* Ag2FeSbO6 [P21/c]: r2SCAN+U cell volume per atom 12 Å³/atom
* V$_2$Si$_4$O$_{11}$ [P$\bar{1}$]: r2SCAN+U shifted to the HSE06 gap long-wavelength index of refraction 1.73, ε$_∞$ 2.99, refractive index at a wavelength of 589 nm 1.75, long-wavelength birefringence 0.139, birefringence at a wavelength of 589 nm 0.156, Abbe no. 39
* sodium cyanate [R3m]: r2SCAN meta-GGA (remark: elastically unstable) stiffness matrix element C$_{11}$ 40.0 GPa, stiffness matrix element C$_{12}$ 14.5 GPa, stiffness matrix element C$_{13}$ 22.8 GPa, stiffness matrix element C$_{33}$ 102 GPa, stiffness matrix element C$_{44}$ -2.3 GPa, stiffness matrix element C$_{14}$ -1.4 GPa
* Y5ZrBi6 [C2/m]: r2SCAN+rVV10 occupation n_4d per Y atom 2.0, occupation n_4d per Zr atom 2.8, centre of gravity of the occupied Zr 4d states with respect to the Fermi energy -2.59 eV, occupation n_6s per Bi atom 1.6, centre of gravity of the occupied Bi 6s states with respect to the Fermi energy -11.26 eV, occupation n_6p per Bi atom 3.8
* intermetallic Ti$_3$Pt [Pm$\bar{3}$n]: r2SCAN meta-GGA average Bader volume of Ti 12.0 Å3, average Bader volume of Pt 27.8 Å3
* manganese niobium sulfide (MnNbS$_4$) [C2/m]: r2SCAN+rVV10 occupation n_3d per Mn atom 5.3, centre of gravity of the occupied Mn 3d states with respect to the Fermi energy -3.76 eV, occupation n_4d per Nb atom 3.8, occupation n_3p per S atom 4.5, centre of gravity of the occupied S 3p states with respect to the Fermi energy -3.47 eV
* samarium nickel silicide (SmNiSi$_3$) [Cmmm]: r2SCAN meta-GGA interband ε$_2$ averaged over 800–2500 nm 22
* intermetallic BaNi$_4$In$_6$ [I$\bar{4}$2m]: r2SCAN meta-GGA (remark: metallic, and in good metals electrons carry most of the heat) B/G 1.73, longitudinal elastic wave velocity (v$_l$) 4.28 km/s, transverse elastic wave velocity v$_t$ 2.45 km/s, Debye sound velocity v$_D$ 2.72 km/s, Debye temp. 297 K, lower limit of lattice thermal conductivity 0.69 W/m-K